{"compound": "Hf2Zr2C2SeS", "space_group": "P3m1", "system": "ordered P3m1 structure with 5% unlike-atom pairs", "method": "r2SCAN-L", "remark": "doubtful: it includes the strain energy of another functional's geometry", "energy relative to the P-6m2 order with 32% unlike pairs [meV/atom]": 3.827}